MgLiBN2 in I-4m2, #119 by DFT-r2SCAN -> calculated band gap 3.0 eV
GaBe2CuTe4 in I-42m, #121 by HSE06+D3 -> calculated band gap 1.5 eV
Rb2HfTe3O12 in R-3m by DFT-HSE06 -> calculated band gap 3.5 eV
neodymium metaphosphate (NdP3O9) in C2221, #20 by DFT-HSE06 (remark: 4f levels left out) -> calculated band gap 7.5 eV
K2PtC2 in P-3m1 by DFT-HSE06 -> calculated band gap 1.6 eV
SnO(SeO4) in C2/c by r²SCAN+rVV10 -> calculated band gap 2.6 eV
Ir4RbSb12 in Im-3, #204 by DFT-r2SCAN -> calculated band gap 0.0 eV
GaMgLaO4 in Pnma, #62 by DD-r²SCANH with spin-orbit coupling -> calculated band gap 6.5 eV
KRbCO3 in C2/c, #15 by DFT-HSE06 -> calculated band gap 5.7 eV
Y6P5 in C2/m, #12 by DFT-r2SCAN -> calculated band gap 0.0 eV
MgK2Te2 in Ibam, #72 by DD-RSH-CAM with spin-orbit coupling -> calculated band gap 4.0 eV
LaSbS3 in Pnma, #62 by DD-RSH-CAM with spin-orbit coupling -> calculated band gap 1.9 eV
CaTe2O5 in P21/c, #14 by DFT-HSE06 -> calculated band gap 4.7 eV
VTaB4 in P6/mmm, #191 by DFT-r2SCAN -> calculated band gap 0.0 eV
ErTeI in Pmmn by DFT-HSE06 (remark: 4f levels left out) -> calculated band gap 2.0 eV
Cd2GeS4 in I-42m by DFT-HSE06 -> calculated band gap 3.1 eV
ZnGe(PO4)2 in C2/m by DFT-HSE06 -> calculated band gap 5.1 eV
ZnAl2Te4 in I-4 by r²SCANh -> calculated band gap 2.7 eV
CsTlCaO3 in Cmcm by DD-r²SCANH with spin-orbit coupling -> calculated band gap 3.6 eV
Co3ThB2 in P6/mmm, #191, no spin by DFT-r2SCAN -> calculated band gap 0.0 eV
lanthanum orthotantalate (LaTaO4) in Cmc21, #36 by DFT-HSE06 -> calculated band gap 4.9 eV
BiLaCaSrO6 in Pc, #7 by an optimally tuned hybrid with spin-orbit coupling -> calculated band gap 4.6 eV
MgCo2Mn2O8 in Imm2 by r²SCAN+U -> calculated band gap 2.0 eV
YGaTeO6 in P-31c by DFT-r2SCAN -> calculated band gap 4.2 eV